Simulation summary

Calculations on TiGeSi (Cmcm) with r2SCAN meta-GGA yield an equilibrium crystal shape (ECS) elongation of 1.1, a Wulff shape flatness of 1.15, an area fraction of the dominant facet family in the Wulff shape of 18 %, a weighted surface energy of the Wulff shape of 1.387 J/m², an E_f of a 5 nm nanoparticle of -0.309 eV/atom and an equilibrium crystal shape (ECS) sphericity Ψ of 0.95.
Calculations on Sc3As2 (Pnma, #62) with r2SCAN meta-GGA yield an equilibrium crystal shape (ECS) elongation of 1.07, a Wulff shape flatness of 1.05, an area fraction of the dominant facet family in the Wulff shape of 26 %, a weighted surface energy of the Wulff shape of 1.092 J/m², an E_f of a 5 nm nanoparticle of -1.134 eV/atom and an equilibrium crystal shape (ECS) sphericity Ψ of 0.93.
Calculations on V3B2 (P4/mbm) with r2SCAN meta-GGA yield an equilibrium crystal shape (ECS) elongation of 1, a Wulff shape flatness of 1.06, an area fraction of the dominant facet family in the Wulff shape of 37.7 %, a weighted surface energy of the Wulff shape of 3.73 J/m², an E_f of a 5 nm nanoparticle of -0.512 eV/atom and an equilibrium crystal shape (ECS) sphericity Ψ of 0.96.
Calculations on Zr2CoNi (Amm2) with r2SCAN meta-GGA yield an equilibrium crystal shape (ECS) elongation of 1.08, a Wulff shape flatness of 1.05, a weighted surface energy of the Wulff shape of 1.862 J/m² and an E_f of a 5 nm nanoparticle of -0.091 eV/atom.
Calculations on C49 zirconium disilicide with r2SCAN meta-GGA yield an equilibrium crystal shape (ECS) elongation of 1.1, a Wulff shape flatness of 1.12, an area fraction of the dominant facet family in the Wulff shape of 26 %, a weighted surface energy of the Wulff shape of 1.564 J/m², an E_f of a 5 nm nanoparticle of -0.451 eV/atom and an equilibrium crystal shape (ECS) sphericity Ψ of 0.95.
With r2SCAN meta-GGA, we obtain for MgHf2N (Cmcm, #63) an equilibrium crystal shape (ECS) elongation of 1.19, a Wulff shape flatness of 1.411, an area fraction of the dominant facet family in the Wulff shape of 30 %, a weighted surface energy of the Wulff shape of 1.41 J/m², an E_f of a 5 nm nanoparticle of -0.708 eV/atom and an equilibrium crystal shape (ECS) sphericity Ψ of 0.88.
Calculations on Na3Pd4H9 (R-3m) with r2SCAN meta-GGA yield an equilibrium crystal shape (ECS) elongation of 1.07, a Wulff shape flatness of 1, an area fraction of the dominant facet family in the Wulff shape of 41 %, a weighted surface energy of the Wulff shape of 0.65 J/m², an E_f of a 5 nm nanoparticle of -0.203 eV/atom and an equilibrium crystal shape (ECS) sphericity Ψ of 0.93.
Calculations on CaLaGa (P6_3/mmc, #194) with r2SCAN+rVV10 yield an equilibrium crystal shape (ECS) elongation of 1, a Wulff shape flatness of 1.08, an area fraction of the dominant facet family in the Wulff shape of 20 %, a weighted surface energy of the Wulff shape of 1.058 J/m², an E_f of a 5 nm nanoparticle of -0.289 eV/atom and an equilibrium crystal shape (ECS) sphericity Ψ of 0.98.
With r2SCAN+rVV10, we obtain for Hf2TiC2 (C2/m) an equilibrium crystal shape (ECS) elongation of 1.1, a Wulff shape flatness of 1.002, an area fraction of the dominant facet family in the Wulff shape of 33 %, a weighted surface energy of the Wulff shape of 2.30 J/m², an E_f of a 5 nm nanoparticle of -0.613 eV/atom and an equilibrium crystal shape (ECS) sphericity Ψ of 0.86.
With r2SCAN meta-GGA, we obtain for LiGdO2 (Pnma) an equilibrium crystal shape (ECS) elongation of 1.349, a Wulff shape flatness of 1, an area fraction of the dominant facet family in the Wulff shape of 36 %, a weighted surface energy of the Wulff shape of 1.09 J/m², an E_f of a 5 nm nanoparticle of -2.957 eV/atom and an equilibrium crystal shape (ECS) sphericity Ψ of 0.93.
Calculations on Ti2Sn (I4/mcm, #140) with r2SCAN meta-GGA yield an equilibrium crystal shape (ECS) elongation of 1, a Wulff shape flatness of 1.4, an area fraction of the dominant facet family in the Wulff shape of 40 %, a weighted surface energy of the Wulff shape of 1.263 J/m² and an E_f of a 5 nm nanoparticle of 0.006 eV/atom.
With r2SCAN+rVV10, we obtain for PdRh2Te6 (C2/m, #12) an equilibrium crystal shape (ECS) elongation of 1.21, a Wulff shape flatness of 1.287, an area fraction of the dominant facet family in the Wulff shape of 29 %, a weighted surface energy of the Wulff shape of 0.68 J/m², an E_f of a 5 nm nanoparticle of -0.270 eV/atom and an equilibrium crystal shape (ECS) sphericity Ψ of 0.91.
With r2SCAN meta-GGA, we obtain for Ca4IrO6 (R-3c) an equilibrium crystal shape (ECS) elongation of 1.53, a Wulff shape flatness of 1, an area fraction of the dominant facet family in the Wulff shape of 50 %, a weighted surface energy of the Wulff shape of 1.14 J/m², an E_f of a 5 nm nanoparticle of -2.479 eV/atom and an equilibrium crystal shape (ECS) sphericity Ψ of 0.93.
With r2SCAN meta-GGA, we obtain for LiYNi2Ge2 (P-3m1) an equilibrium crystal shape (ECS) elongation of 1, a Wulff shape flatness of 1.08, an area fraction of the dominant facet family in the Wulff shape of 32 %, a weighted surface energy of the Wulff shape of 1.327 J/m², an E_f of a 5 nm nanoparticle of -0.479 eV/atom and an equilibrium crystal shape (ECS) sphericity Ψ of 0.95.
Calculations on Mg2PtGa (P6_3/mmc, #194) with r2SCAN+rVV10 yield an equilibrium crystal shape (ECS) elongation of 1, a Wulff shape flatness of 1.24, an area fraction of the dominant facet family in the Wulff shape of 23 %, a weighted surface energy of the Wulff shape of 1.305 J/m², an E_f of a 5 nm nanoparticle of -0.505 eV/atom and an equilibrium crystal shape (ECS) sphericity Ψ of 0.96.
Calculations on Bi6MoO12 (R-3, #148) with r2SCAN+rVV10 yield an equilibrium crystal shape (ECS) elongation of 1.53, a Wulff shape flatness of 1, an area fraction of the dominant facet family in the Wulff shape of 54 %, a weighted surface energy of the Wulff shape of 0.50 J/m², an E_f of a 5 nm nanoparticle of -1.472 eV/atom and an equilibrium crystal shape (ECS) sphericity Ψ of 0.897.
Calculations on MnZnGe (P4/nmm) with r2SCAN meta-GGA yield an equilibrium crystal shape (ECS) elongation of 1, a Wulff shape flatness of 1.05, an area fraction of the dominant facet family in the Wulff shape of 41 %, a weighted surface energy of the Wulff shape of 0.99 J/m², an E_f of a 5 nm nanoparticle of 0.047 eV/atom and an equilibrium crystal shape (ECS) sphericity Ψ of 0.94.
With r2SCAN+rVV10, we obtain for Nd5GeS4 (I4/m, #87) an equilibrium crystal shape (ECS) elongation of 1, a Wulff shape flatness of 1.01, a weighted surface energy of the Wulff shape of 0.86 J/m², an E_f of a 5 nm nanoparticle of -1.937 eV/atom, an equilibrium crystal shape (ECS) sphericity Ψ of 0.82 and an A({001})/A_total from the Wulff construction of 34.3 %.
With r2SCAN+rVV10, we obtain for Ag13Zn2 (P-1, #2) an equilibrium crystal shape (ECS) elongation of 1.03, a Wulff shape flatness of 1.01, an area fraction of the dominant facet family in the Wulff shape of 7 %, a weighted surface energy of the Wulff shape of 1.218 J/m² and an E_f of a 5 nm nanoparticle of 0.197 eV/atom.
With r2SCAN+rVV10, we obtain for In5SnSb3Te (P1, #1) an equilibrium crystal shape (ECS) elongation of 1.06, a Wulff shape flatness of 1.02, a weighted surface energy of the Wulff shape of 0.56 J/m², an E_f of a 5 nm nanoparticle of -0.041 eV/atom and an equilibrium crystal shape (ECS) sphericity Ψ of 0.94.
Calculations on ZrMnSi (Pnma, #62) with r2SCAN meta-GGA yield an equilibrium crystal shape (ECS) elongation of 1.031, a Wulff shape flatness of 1, an area fraction of the dominant facet family in the Wulff shape of 33 %, a weighted surface energy of the Wulff shape of 2.03 J/m², an E_f of a 5 nm nanoparticle of -0.509 eV/atom and an equilibrium crystal shape (ECS) sphericity Ψ of 0.95.
With r2SCAN+rVV10, we obtain for Ga2GeTe (I-42d) an equilibrium crystal shape (ECS) elongation of 1.04, a Wulff shape flatness of 1, an area fraction of the dominant facet family in the Wulff shape of 38 %, a weighted surface energy of the Wulff shape of 0.762 J/m², an E_f of a 5 nm nanoparticle of -0.069 eV/atom and an equilibrium crystal shape (ECS) sphericity Ψ of 0.96.
Calculations on YFe10Si2 (Immm, #71) with r2SCAN meta-GGA yield an equilibrium crystal shape (ECS) elongation of 1.01, a Wulff shape flatness of 1.03, a weighted surface energy of the Wulff shape of 2.129 J/m², an E_f of a 5 nm nanoparticle of 0.023 eV/atom and an equilibrium crystal shape (ECS) sphericity Ψ of 0.98.
With r2SCAN+rVV10, we obtain for Mg4In5Ga (P-1, #2) an equilibrium crystal shape (ECS) elongation of 1.06, a Wulff shape flatness of 1.03, an area fraction of the dominant facet family in the Wulff shape of 21 %, a weighted surface energy of the Wulff shape of 0.638 J/m², an E_f of a 5 nm nanoparticle of 0.027 eV/atom and an equilibrium crystal shape (ECS) sphericity Ψ of 0.91.